First-principles data

substitutional Sn on an Ga site near the amorphous Al$_2$O$_3$/amorphous InGa$_3$Zn$_2$O$_8$ interface, 0.7 Å from interface 1 on the amorphous InGa$_3$Zn$_2$O$_8$ side
functional: HISS
remark: one site in one model; a metastable level in HSE06; the glass itself may hold the carrier; includes a wider rearrangement of the stack; the same calculation in HSE06 missed its lab check
transition level above valence band of amorphous InGa3Zn2O8 (0/-1): 2.94 eV